Q: What does DD-RSH-CAM give for AgGaSe2O8 [#12]?
A: The calculated energy gap is 5.14 eV.